DFT results

r2SCAN gives La2CoAl4Ge2 (I4/mmm) a bare Drude plasma energy of 2.89 eV, a smallest principal value of unscreened ħω_p of 1.25 eV, an energy of the lowest-lying plasmon of 14.72 eV, an α_s (opaque sample) of 51 %, a T_vis of a 10 nm film of 28 % and a spectral extent of optical hyperbolicity of 0.14 eV. r2SCAN predicts that Ca2Pt2Cu (Immm) has a bare Drude plasma energy of 4.52 eV, a smallest principal value of unscreened ħω_p of 3.73 eV, an energy of the lowest-lying plasmon of 9.06 eV, a Q_LSP (−ε′/ε″) at 633 nm of 0.07, an α_s (opaque sample) of 48 % and a T_vis of a 10 nm film of 40 %. r2SCAN+rVV10 gives Eu2AsI (R-3m) a bare Drude plasma energy of 0.76 eV, a smallest principal value of unscreened ħω_p of 0.63 eV, an energy of the lowest-lying plasmon of 11.71 eV, an α_s (opaque sample) of 77 %, a T_vis of a 10 nm film of 65 % and a spectral extent of optical hyperbolicity of 0.00 eV. r2SCAN predicts that Ta2RuPd6 (C2/m) has a bare Drude plasma energy of 3.53 eV, a smallest principal value of unscreened ħω_p of 3.13 eV, an energy of the lowest-lying plasmon of 10.25 eV, an α_s (opaque sample) of 38 %, a T_vis of a 10 nm film of 16 % and a spectral extent of optical hyperbolicity of 0.00 eV. r2SCAN predicts that Nb3W3Mo2 (Immm) has a bare Drude plasma energy of 7.36 eV, a smallest principal value of unscreened ħω_p of 6.84 eV, an energy of the lowest-lying plasmon of 10.86 eV, a Q_LSP (−ε′/ε″) at 633 nm of 0.16, an α_s (opaque sample) of 34 % and a T_vis of a 10 nm film of 19 %. r2SCAN gives La2Mo2C3 (C2/m) a bare Drude plasma energy of 2.83 eV, a smallest principal value of unscreened ħω_p of 2.21 eV, an energy of the lowest-lying plasmon of 14.81 eV, a Q_LSP (−ε′/ε″) at 633 nm of 0.04, an α_s (opaque sample) of 48 % and a T_vis of a 10 nm film of 34 %. r2SCAN predicts that Y3Zn9Al2 (Immm) has a bare Drude plasma energy of 4.13 eV, a smallest principal value of unscreened ħω_p of 3.51 eV, an energy of the lowest-lying plasmon of 13.80 eV, a Q_LSP (−ε′/ε″) at 633 nm of 0.27, an α_s (opaque sample) of 37 % and a T_vis of a 10 nm film of 23 %. r2SCAN gives Sc4RhGa3 (Pmm2) a bare Drude plasma energy of 3.13 eV, a smallest principal value of unscreened ħω_p of 1.55 eV, an energy of the lowest-lying plasmon of 13.86 eV, a Q_LSP (−ε′/ε″) at 633 nm of 0.20, an α_s (opaque sample) of 43 % and a T_vis of a 10 nm film of 33 %.